According to HSE06, MoTa₃N₂ (No. 164) (P-3m1 order with 25% unlike pairs) has a calculated band gap of 0.00 eV. According to optPBE-vdW, GaAg₃ (No. 221) has an elastic constant C44 of 30.19 GPa, a Poisson's ratio (Hill average) of 0.394, a longitudinal speed of sound in a polycrystal of 3.326 km/s, a transverse speed of sound in a polycrystal of 1.392 km/s and an elastic Debye temperature of 179.4 K.